First-principles data

bilayer of PtSSe (S-Pt-Se from the bottom) on PtSSe (Se-Pt-S from the bottom) midway between AcB CaB and AcB AbC stacking, stacking order: bottom → top, anions: uppercase by r2SCAN+rVV10 (remark: not checked against measurements) => energy relative to AcB CaB stacking 26.31 meV per unit cell, interlayer separation measured between the facing planes of atoms 2.966 angstrom